First-principles data

| compound | symmetry | system | method | remark | result |
|---|---|---|---|---|---|
| C15 NbCr2 | Fd-3m | +1.6% uniaxial strain along [001], other dimensions held | HISS+SOC | - | DOS within ~0.2 eV of E_F 0.574 states/eV per atom; strain energy 2.638 meV/atom; stress along the uniaxial loading direction (positive for tension) 3.910 GPa |
| Zn2BN2Cl | C2/c | - | r²SCAN | - | average nearest-neighbor distance at the 3-coordinate Zn site 2.026 Å |
| KNaLiAlH6 | F-43m | - | r²SCAN+D3(BJ)-ATM | - | mean atomic volume 10.5 Å^3/atom |
| In2PbGeTe2 | Cm | +3% equibiaxial strain in (001) | LDA | - | mean atomic volume 34.4 Å^3/atom |
| MgZnAl | F-43m | - | GAM | - | bulk elastic modulus 56 GPa |
| LiRh | P-6m2 | - | HSE | - | lowest ω_opt(Γ) (< 0 if imaginary) 179.4 1/cm |
| WNi2 | Immm | +2% (001) biaxial strain, out-of-plane dimension fixed | SevenNet-0 (machine-learned potential) | without LO-TO splitting | highest optical phonon frequency at Γ 211 1/cm |
| LiYS2 | I41/amd | -0.8% biaxial strain in the (001) plane | mBEEF | - | strain energy 1.397 meV/atom; mean in-plane stress (negative in compression) -1.303 GPa |